Computed values

Task: estimate the PBEsol ΔSCF on r2SCAN geometries result for F_O in wurtzite beryllium oxide (charge +1, atom: Be with 3 O at 1.59 to 1.60 Å and 1 F at 1.80 Å, 1.8 Å from the defect) (remark: such values missed their lab check, which had only other elements).
Answer: core-level Be 1s binding-energy shift (relative to the perfect crystal) 1.33 eV